Mg2MnCu3Sb3 [Imm2], double counting: following, bands: r2scan, kelvin: 600 | r2SCAN+DMFT at 600 K | relative change in resistivity for a tenfold reduction in the assumed scattering rate 84 %
Cu2InGaO4 [P-3m1] | r2SCAN+rVV10 | average volume per atom 12.1 Å³ per atom